(001) tetragonal SrCa2Ti2O7 surface in I4/mmm
functional: DFT (r2SCAN)
surface energy: 1.10 J/m2

monoclinic Bi3SbS6 in P2_1/m
functional: hybrid DFT (HSE06)
calculated band gap: 1.85 eV